DFT results

Q: What does DFT-HSE06 give for zinc-blende BeTe?
A: The net magnetic moment μ is 0.00 μB per atom.

Q: What does DFT-r2SCAN give for orthorhombic Gd2SiB [Amm2]?
A: The net magnetic moment μ is 0.00 μB per atom.

Q: What does r²SCAN+rVV10 give for tetragonal Hf3CaS6 [I41/amd]?
A: The net magnetic moment μ is 0.00 μB per atom.

Task: estimate the DFT-r2SCAN result for LuCuO2 [R-3m].
Answer: net magnetic moment μ 0.00 μB per atom

Q: What does DFT-r2SCAN give for Nb3Sb2Te5 [I-43m]?
A: The net magnetic moment μ is 0.00 μB per atom.

Task: estimate the r²SCAN+rVV10 result for orthorhombic PtW [Pmma].
Answer: net magnetic moment μ 0.00 μB per atom

Q: What does DFT-r2SCAN give for orthorhombic AgLaCaSb2 [Cmc21]?
A: The net magnetic moment μ is 0.00 μB per atom.

Q: What does r²SCAN+rVV10 give for Rb4Ge2Sb2OS7I2 [P1]?
A: The net magnetic moment μ is 0.00 μB per atom.

Q: What does DFT-r2SCAN give for tetragonal Ti5BaN6 [P4/nmm]?
A: The net magnetic moment μ is 0.00 μB per atom.

Task: estimate the DFT-r2SCAN result for hexagonal Co3Ta [P63/mmc].
Answer: net magnetic moment μ 0.00 μB per atom

Task: estimate the DFT-r2SCAN result for tetragonal Hf3SiO8 [I-42m].
Answer: net magnetic moment μ 0.00 μB per atom

Q: What does DFT-r2SCAN give for Pu2C3-type La2C3?
A: The net magnetic moment μ is 0.00 μB per atom.

Task: estimate the r²SCAN+rVV10 result for Rb2ErCl5 [Pnma] (remark: 4f moments left out).
Answer: net magnetic moment μ 0.00 μB per atom

Task: estimate the DFT-r2SCAN result for trigonal Ga3ScS6 [P31].
Answer: net magnetic moment μ 0.00 μB per atom

Q: What does r²SCAN+rVV10 give for CuBe2BS4 [I-42m]?
A: The net magnetic moment μ is 0.00 μB per atom.

Q: What does r²SCAN+rVV10 give for rhombohedral PtTeSe [R3m]?
A: The net magnetic moment μ is 0.00 μB per atom.